HSE06 ΔSCF on r2SCAN+rVV10 geometries run on amorphous SiO2 with 4.1 OH groups/nm², Hf atom (in C3H8HfN; bonded to N, and to 4 O of the surface) of the adsorbed product of the step O-H* + (O)2Hf(NEtMe)2* → (O)3Hf(NEtMe)* + HNEtMe (earlier: Hf(NEtMe)4 binds at O-H and loses NEtMe as HNEtMe, then the grafted group loses NEtMe as HNEtMe to another O-H), adsorbate coverage of 0.69 per nm² (remark: not checked against measurements; one small patch, and a learned potential made the glass; the surface is metastable, as it has a lower form; the product may have lower forms; less sure for a transition metal in a compound) finished: core-level Hf 4f7/2 binding-energy shift (relative to Hf bonded to 4 N in gaseous Hf(NEtMe)4) = 2.35 eV
PBEsol ΔSCF on r2SCAN+rVV10 geometries run on amorphous HfO2 with 6.7 OH per nm², surface Hf atom (bonded to 6 O, and to O of the adsorbate; 3.2 Å below the adsorbate-free surface's top heavy atom) beside reacted MeSO3H (split into CH3O3S (on Hf) and H (on O)), coverage 0.84 per nm² (remark: its lab check passed, but had no case like this; one small patch, and a learned potential made the glass; other products may be lower; less sure for a transition metal in a compound) finished: core-level Hf 4f7/2 binding-energy shift (relative to the substrate's own line) = 0.31 eV
r2SCAN ΔSCF on r2SCAN+rVV10 geometries run on adsorbate-free Ru (0001) facet, Hf atom (bonded to 4 N, and to 2 Ru of the surface) of intact adsorbed Hf(NEtMe)4, adsorbate coverage of 0.63 per nm² (remark: not checked against measurements; less sure for a transition metal in a compound) finished: core-level Hf 4f7/2 binding-energy shift (relative to Hf bonded to 4 N in gaseous Hf(NEtMe)4, after adding the adsorbate-free surface's work function) = 0.13 eV, initial-state part of the Hf 4f7/2 shift (relative to Hf bonded to 4 N in gaseous Hf(NEtMe)4, after adding the adsorbate-free surface's work function) = 2.40 eV, final-state (screening) part of the Hf 4f7/2 shift (relative to Hf bonded to 4 N in gaseous Hf(NEtMe)4, after adding the adsorbate-free surface's work function) = -2.27 eV
PBEsol ΔSCF on r2SCAN+rVV10 geometries run on F/a-Al2O3 at 7.2 F atoms nm⁻², Hf atom (bonded to 4 Cl, and to F and O of the surface) of intact adsorbed HfCl4, adsorbate coverage of 0.90 per nm² (remark: not checked against measurements; one small patch, and a learned potential made the glass; the surface is metastable, as it has a lower form; at best metastable, as a reacted form is lower; less sure for a transition metal in a compound) finished: core-level Hf 4f7/2 binding-energy shift (relative to Hf bonded to 4 Cl in gaseous HfCl4) = -1.02 eV